Simulation summary

[GaCl(H<sub>2</sub>O)<sub>5</sub>]²⁺(aq), octahedral structure, 2S + 1 = 1 | ωB97M-V/SMD//B3LYP-D4 with no outer waters | WBO(Ga–Cl) 0.80 | minimum Ga–water Wiberg bond order 0.36 | max. WBI(Ga–OH2) 0.38